Simulation summary

At the transition-state theory on optB88-vdW//r²SCAN+rVV10 (no better than guessing on published processes) level, the initial uptake of bis(ethylbenzene)molybdenum after the inhibitor acetylacetone (enol) (100 Pa; a full layer wherever it stays) on W(110) (bare) against a-Si3N4 terminated by NH2 at 4.3 per nm² and NH at 4.3 per nm² (precursor pressure of 10 Pa) (remark: r2SCAN+rVV10 missed its lab check on sticking probabilities; first steps on ideal surfaces, not a film's selectivity; one patch of a glass that a learned potential made; the slab has a lower form; this approach missed its lab check on selectivity; uptake on Si3N4 is rough; uptake on W(110) may be too high) shows a log10 uptake rate on W(110) minus log10 uptake rate on Si3N4 at 150 °C of 1.8, a log10 uptake rate on W(110) minus log10 uptake rate on Si3N4 at 250 °C of 1.5 and a log10 uptake rate on W(110) minus log10 uptake rate on Si3N4 at 350 °C of 1.2.